Calculated properties

At the HSE06 hybrid DFT level, Sn on Si's site next to a vacancy of Si in diamond cubic Si (space group Fd-3m) (charge +1, spin 1/2, about C2h symmetry, nucleus: Si with 3 Si at 2.35 to 2.39 Å and 1 Sn at 2.87 Å, with the most spin, mean of 2 alike) (remark: sensitive to the k-mesh) shows a Voronoi atomic spin population ρ of 0.199 electrons, an atomic s spin population ρ$_s$ (PAW sphere) of 0.018 electrons and a spin-up minus spin-down p occupation in the atom's PAW sphere of 0.073 electrons.

At the HSE06 hybrid DFT level, F on C's site next to N on C's site in 4H-SiC (space group P63mc) (4H polytype, charge +1, spin 1/2, on the hexagonal site of C and the quasi-cubic site of C, about C1 symmetry, nucleus: Si with 3 C at 1.86 to 1.90 Å, with the most spin) (remark: this charge is never the stable one) shows a Voronoi atomic spin population ρ of 0.390 electrons, an atomic s spin population ρ$_s$ (PAW sphere) of 0.046 electrons, a spin-up minus spin-down p occupation in the atom's PAW sphere of 0.160 electrons and an integrated d spin density inside the atomic PAW sphere of 0.004 electrons.